DFT results

compound & space group & theory & result \\
\hline
Sr2Pt6SiB & R-3m, no. 166 & r2SCAN & unscreened Drude plasma frequency ħω_p 3.42 eV; lowest bare plasma energy over all polarisations 2.90 eV; lowest volume plasmon energy Ep 12.28 eV; plasmonic figure of merit −ε′/ε″ at 633 nm 0.13; fraction of incident sunlight absorbed by an opaque specimen 43 %; visible light transmittance of a 10 nm film 26 % \\
niobium palladium phosphide (Nb5Pd4P4) & I4/m, no. 87 & r2SCAN & unscreened Drude plasma frequency ħω_p 2.61 eV; lowest bare plasma energy over all polarisations 2.56 eV; lowest volume plasmon energy Ep 21.36 eV; fraction of incident sunlight absorbed by an opaque specimen 44 %; visible light transmittance of a 10 nm film 22 %; spectral extent of optical hyperbolicity 0.00 eV \\
scandium ruthenium telluride (Sc6RuTe2) & P-62m, no. 189 & r2SCAN & unscreened Drude plasma frequency ħω_p 1.77 eV; lowest bare plasma energy over all polarisations 1.68 eV; lowest volume plasmon energy Ep 15.34 eV; plasmonic figure of merit −ε′/ε″ at 633 nm 0.23; fraction of incident sunlight absorbed by an opaque specimen 48 %; visible light transmittance of a 10 nm film 38 % \\
BaIr6Ga12 intermetallic & R-3m, no. 166 & r2SCAN & unscreened Drude plasma frequency ħω_p 3.41 eV; lowest bare plasma energy over all polarisations 2.93 eV; lowest volume plasmon energy Ep 15.20 eV; fraction of incident sunlight absorbed by an opaque specimen 48 %; visible light transmittance of a 10 nm film 25 %; spectral extent of optical hyperbolicity 0.00 eV \\
calcium cobalt germanide (Ca3Co2Ge7) & Cmmm, no. 65 & r2SCAN & unscreened Drude plasma frequency ħω_p 3.76 eV; lowest bare plasma energy over all polarisations 2.18 eV; lowest volume plasmon energy Ep 15.94 eV; plasmonic figure of merit −ε′/ε″ at 633 nm 0.01; fraction of incident sunlight absorbed by an opaque specimen 41 %; visible light transmittance of a 10 nm film 28 % \\
Sr5Ag2Sn & I4/mcm & r2SCAN & unscreened Drude plasma frequency ħω_p 1.75 eV; lowest volume plasmon energy Ep 9.23 eV; plasmonic figure of merit −ε′/ε″ at 633 nm 0.42; fraction of incident sunlight absorbed by an opaque specimen 46 %; visible light transmittance of a 10 nm film 41 %; spectral extent of optical hyperbolicity 0.00 eV \\
terbium nickel germanide (TbNiGe) & Pnma, no. 62 & r2SCAN & unscreened Drude plasma frequency ħω_p 3.48 eV; lowest bare plasma energy over all polarisations 3.08 eV; lowest volume plasmon energy Ep 15.92 eV; fraction of incident sunlight absorbed by an opaque specimen 51 %; visible light transmittance of a 10 nm film 33 %; spectral extent of optical hyperbolicity 0.00 eV \\
V2CrCo intermetallic & P4/mmm, no. 123 & r2SCAN & unscreened Drude plasma frequency ħω_p 4.68 eV; lowest bare plasma energy over all polarisations 4.49 eV; lowest volume plasmon energy Ep 12.71 eV; fraction of incident sunlight absorbed by an opaque specimen 40 %; visible light transmittance of a 10 nm film 12 %; spectral extent of optical hyperbolicity 0.00 eV \\